DFT results

Task: estimate the r²SCAN+rVV10 result for the ligand transfer O* + SiF4 → O-SiF3* + F*, which hands F to a top Y atom (originally bonded to 5 O) on adsorbate-free Y2O3(111) (bixbyite) (simulation cell with a 1.94 nm² cross-section parallel to the surface).
Answer: atomic charge of the reacting Y atom at the transition state from Bader analysis 2.21 e, atomic charge of the reacting O atom at the transition state from Bader analysis -1.61 e, atomic charge of the reacting Si atom at the transition state from Bader analysis 3.37 e and atomic charge of the reacting F atom at the transition state from Bader analysis -0.85 e